Calculated properties

Task: estimate the HSE06 hybrid DFT result for the (311) surface of Fe3Ge (space group Pm-3m) (5.4 Å film).
Answer: E$_{vac}$ − E$_F$ 4.30 eV